| crystal | symmetry | case | functional | remark | result |
|---|---|---|---|---|---|
| amorphous SiO2 film surface with an areal OH density of 4.1/nm² | - | reaction O-H* + Hf(NEtMe)4 → O-Hf(NEtMe)3* + HNEtMe (Hf(NEtMe)4 = tetrakis(ethylmethylamido)hafnium) at a full inhibitor layer of butylphosphonic acid (bound by BuPO3H2 + OH* → PC4H10O3* + H2O; 3.4 per nm²), less one molecule per cell,, 1.45 nm² surface unit cell | r2SCAN+rVV10 | not checked against measurements; one patch of a glass that a learned potential made; the separated products may be too high; the slab has a lower form | overall energy change of reaction from isolated reactants to isolated products -1.01 eV |
| unsupported 6-cation-layer (001) slab cleaved from ferroelectric o-ZrO2 (Pca21) | - | polar c axis, +1.5% in-plane biaxial strain, unpassivated, face labels refer to the polarization before relaxation | r2SCAN+rVV10 | this method missed its lab check; the film left that phase as it relaxed, and what it became depends on the search | interlayer relaxation between cation layers 1 and 2 relative to the bulk (numbered from the positive polar surface) -11.2 %; interlayer relaxation between cation layers 2 and 3 relative to the bulk (numbered from the positive polar surface) 12.0 %; interlayer relaxation between cation layers 3 and 4 relative to the bulk (numbered from the positive polar surface) -9.5 %; interlayer relaxation between cation layers 4 and 5 relative to the bulk (numbered from the positive polar surface) 12.0 %; interlayer relaxation between cation layers 5 and 6 relative to the bulk (numbered from the positive polar surface) -11.2 % |
| Sn(OH)⁺ + F + 2e⁻ channel in electron ionization of gaseous SnF(OH) | - | - | PBE0-D3(BJ)//ωB97X-D3(BJ) | not checked against measurements | 0 K thermochemical limit for the reaction 11.93 eV |
| thermal ALD of IrAl on Al/Ir-terminated IrAl(110) using Ir(CH2CHCH2)3, Al(CH3)2Cl and H2 in sequence | - | doses: 10 Pa for 2 s then 100 Pa for 10 s then 100 Pa for 10 s, with 5 s purges | a mean-field microkinetic model on r2SCAN+rVV10//rev-vdW-DF2 (worse than guessing on published processes) | this model missed its lab check; the model has no sink for the precursor's carbon, so any that stays limits growth; some by-products' volatility is assumed; self-limited growth | net growth per cycle (GPC) of Al at 200 °C 0.84 atoms/nm²; net growth per cycle (GPC) of Ir at 200 °C 0.84 atoms/nm²; net growth per cycle (GPC) of Al at 300 °C 1.3 atoms/nm²; net growth per cycle (GPC) of Ir at 300 °C 1.3 atoms/nm²; net growth per cycle (GPC) of Al at 400 °C 1.2 atoms/nm²; net growth per cycle (GPC) of Ir at 400 °C 1.1 atoms/nm² |
| the reaction MoOF3* → MoOF2* + F* on Mo(110) precovered with 10.7 O per nm² | - | 1.12 nm² cell | harmonic transition-state theory on optB88-vdW//rev-vdW-DF2 | the same calculation in rev-vdW-DF2 missed its lab check on clean surfaces' barriers; the layer rearranges into a higher form than its reference, and a lower one may exist; an adsorbed state may be short-lived; the layer has a lower arrangement that the search missed | log10 of the site-normalized backward rate constant in s⁻¹ at unit coverages, 300 °C 5.2 |
| Cu2O(100) with a bridging OH density of 5.6 nm⁻², as a model of the native oxide on Cu | - | reaction C2H5O* + H2 → EtOH + H* at a full inhibitor layer of ethanol (bound by EtOH + OH* → C2H5O* + H2O; 5.6 per nm²), in-plane cell area 1.43 nm², pressure of the gas 10 Pa | transition-state theory on rev-vdW-DF2//r2SCAN+rVV10 | r2SCAN+rVV10 missed its lab check on layers' densities and losses | base-10 logarithm of the per-site net rate in s⁻¹ at 150 °C, assuming no competing reactions -11.6; base-10 logarithm of the per-site net rate in s⁻¹ at 250 °C, assuming no competing reactions -8.9; base-10 logarithm of the per-site net rate in s⁻¹ at 350 °C, assuming no competing reactions -7.0; base-10 logarithm of the per-site net rate in s⁻¹ at 450 °C, assuming no competing reactions -5.6 |
| NH2- and NH-covered beta-phase Si3N4(0001) (6.0 and 6.0 per nm², respectively) | - | C atom (in C8H11O2Si; bonded to 3 H and O; one of 2 alike) of the adsorbed product of the step N-H* + SiPh(OMe)3 → N-SiPh(OMe)2* + MeOH, coverage = 0.67/nm2 | r2SCAN ΔSCF on r2SCAN+rVV10 geometries | not checked against measurements; the product may have lower forms | core-level C 1s binding-energy shift (relative to C bonded to 3 H and O in gaseous SiPh(OMe)3) -1.49 eV; initial-state part of the C 1s shift (relative to C bonded to 3 H and O in gaseous SiPh(OMe)3) -0.44 eV; final-state (screening) part of the C 1s shift (relative to C bonded to 3 H and O in gaseous SiPh(OMe)3) -1.05 eV |
| bare ruthenium(0001) | - | reaction RuO4 → RuO3* + O* at a full inhibitor layer of ethanethiol (bound by EtSH → C2H5S* + ½ H2; 6.3 per nm²), less one molecule per cell,, in-plane cell area 1.57 nm², pressure of the gas 10 Pa | transition-state theory on optB88-vdW//r2SCAN+rVV10 | not checked against measurements; an unconfirmed saddle; the inhibitors move aside, over an unknown barrier; with estimated vibrations | log10(k_−1/s⁻¹) for the reverse step at 250 °C 3.6; log10 of the reaction probability at 250 °C 0.0 |
| alpha-GaN | - | W_Ga, defect charge of +3 | r2SCAN | - | off-center displacement of W 0.03 Å |
| amorphous InGaZnO4 of low density (5.24 g/cm³) | - | O atom (bonded to 2 In and 2 Zn at 1.98 to 2.27 Å), defect-free, quenched sample 8 | LAK on r2SCAN geometries | such values missed their lab check; a learned potential made the glass | ¹⁷O quadrupole coupling constant (C_Q) -1.59 MHz |
| amorphous 1:2:1 indium-gallium-zinc oxide | - | Ga atom (with a share of the trapped electrons; neighbours O at 1.86, 1.87 and 1.91 Å; nearest metal Zn at 2.70 Å; 1.61 Å from the defect) at an O vacancy (charge 0; the missing O was bonded to 2 Ga and 1 Zn; nearest metals Zn at 1.6 Å, Ga at 1.6 Å, Ga at 1.6 Å, Ga at 3.1 Å and Ga at 3.3 Å) | HSE06 ΔSCF on r2SCAN geometries | not checked against measurements; a learned potential made the glass | Ga 2p core-level binding energy shift relative to the Ga average in the defect-free film 0.08 eV |
| alpha-Al2O3 | R-3c | Si on Al's site next to a vacancy of Al, charge 0, spin 1, about C1 symmetry, nucleus: O with 3 Al at 1.77 to 1.85 Å, 3.11 Å from the atom with the most spin | HSE06 | the sign means little, as η is near 1 | CQ(¹⁷O) -1.78 MHz; asymmetry parameter of the electric-field-gradient (EFG) tensor 0.92 |